Sr4Ca6PdIr3 in P1
functional: PET-MAD-S 1.6 (machine-learned potential)
v_t (polycrystal): 1.758 km/s
Debye temperature derived from elastic moduli: 188.0 K

Pb3CdSn2Te6 in Pm
functional: v2-sregTM
DOS near E_F (about ±0.4 eV): 0.092 states/eV per atom